| Compound | Symmetry | System | Theory | Remark | Result |
|---|---|---|---|---|---|
| α-Al2O3 | R-3c | vacancy-H pair (V_O–H_i) | DFT (r2SCAN) | the atom fills the vacancy | pair binding energy for (V_O-H_i) (q = +1) formed from V_O (q = 0) + H_i (q = +1) (positive = bound) 3.62 eV |
| GeVTe3 (0 1 -2) surface | P-1 | outermost layer Te, subsurface Ge | r²SCAN+rVV10 | - | displacement of surface tellurium atoms away from the middle of the slab 0.00 Å |
| Ta4MoFe (0 0 1) surface | P4/mmm | outermost layer half a layer of Fe, subsurface Ta | DFT (r2SCAN) | - | tensile surface stress τ averaged over in-plane directions 1.1 N/m |
| Ba4Ag4Si2Te9 | Pbam | neutral Si monovacancy (VSi), Si-rich conditions | r²SCAN+rVV10 | - | unrelaxed E_form 3.19 eV |
| Sc3Mg2In | P-3m1 | (0001) surface, ending in Sc over In | DFT (r2SCAN) | - | E_vac − EF 2.7 eV |
| BaTe | P63/mmc | H interstitial defect (H_i) | r²SCAN+rVV10 with HSE06 band edges | - | (+1/-1) transition level above the valence band 0.73 eV; (+1/-1) transition level below the conduction band 1.28 eV |
| FeCoGe4 (1 1 0) surface | Cmmm | outermost layer half a layer of Co, subsurface Ge | DFT (r2SCAN) | - | surface energy 1.8 J m-2 |
| ZnTiN2 (1 1 0) surface | I-42d | outermost layer ZnTiN2, subsurface ZnTiN2 | DFT (r2SCAN) | - | height of occupied surface states above the valence-band maximum (VBM) 0.15 eV; tensile surface stress τ averaged over in-plane directions 0.7 N/m |